According to LAK on r2SCAN geometries, an In atom (bonded to 5 O at 2.09 to 2.52 Å) in non-crystalline In-Ga oxide of metal composition In:Ga = 2:1 (defect-free quenched configuration #2) (remark: such values missed their lab check, which had only other elements; a learned potential made the glass) has a quadrupole coupling C_Q of ¹¹⁵In of -216 MHz.
At the transition-state theory on rev-vdW-DF2//r2SCAN+rVV10 level, HfCl4 adsorbed on a full inhibitor layer of 3-hexyne (bound by hexyne → C6H9* + ½ H2; 3.0 per nm²), less one molecule per cell, on bare (111) face of platinum (1.67 nm² supercell) (remark: not checked against measurements; with estimated vibrations) shows a Arrhenius activation energy of molecular desorption (250 °C) of 1.03 eV, a log10 of the rate constant of molecular desorption in s⁻¹ (150 °C) of 4.9, a log10 of the rate constant of molecular desorption in s⁻¹ (250 °C) of 7.3 and a log10 of the rate constant of molecular desorption in s⁻¹ (350 °C) of 8.9.